DFT results

crystal  symmetry  functional  result
BaMg2RuGa  P4/mmm, #123  DFT-r2SCAN  elastic stiffness C11 120 GPa; elastic stiffness C12 15.0 GPa; elastic stiffness C13 18.0 GPa; elastic stiffness C33 159 GPa; elastic stiffness C44 15.8 GPa; elastic stiffness C66 12.6 GPa
Hf2CuZn  Amm2, #38  DFT-r2SCAN  imaginary dielectric function ε2 (interband only) at 0.5 eV 58; imaginary dielectric function ε2 (interband only) at 0.75 eV 48; imaginary dielectric function ε2 (interband only) at 1 eV 33; imaginary dielectric function ε2 (interband only) at 1.25 eV 22; imaginary dielectric function ε2 (interband only) at 1.5 eV 21; imaginary dielectric function ε2 (interband only) at 2 eV 13
lithium borohydride monoammoniate  Pnma, #62  r²SCAN+rVV10  V/N 8.7 Å^3/atom
Fe7Co  P4/mmm, #123  DFT-r2SCAN  local magnetic moment on Co 1.93 μ_B
Cu2TiGa  Fm-3m, #225  DFT-r2SCAN  ħω_p 4.88 eV; square root of the mean-square Fermi velocity 5.56 ×10⁵ m/s; interconnect figure of merit ρλ 11.5 ×10⁻¹⁶ Ω m²
BaTi3Nb4O17  Cmcm, #63  DFT-r2SCAN  V/N 12.7 Å^3/atom
Ca3InN3  P6_3/m, #176  DFT-r2SCAN  energy separation between the two highest valence bands 0.06 eV
CaCuN  Cmcm, #63  DFT-HSE06  theoretical band gap 1.36 eV